## low-density non-crystalline InGaZnO4 (mass density 5.53 g/cm³), O atom (bonded to 1 In, 1 Ga and 1 Zn; to 1 In, 1 Ga and 2 Zn without the defect; 3.46 Å from the defect) at interstitial H (charge -1; as a hydroxyl; nearest metals Zn at 2.4 Å, Zn at 2.5 Å, Zn at 2.7 Å, In at 3.2 Å and Ga at 3.3 Å)
r²SCAN results
remark: such values missed their lab check; a learned potential made the glass; it may ionize in a larger cell; metals trap two of the electrons, and in HSE06 such forms are almost never as stable as charge +1; includes a lasting rearrangement of the glass
quadrupole coupling C_Q of ¹⁷O: -5.15 MHz
field-gradient asymmetry η: 0.64